First-principles data

Ag₃AuCd₂O₈ [P1̄]; MACE-MPA-0 (machine-learned potential); volume 13.1 Å³/atom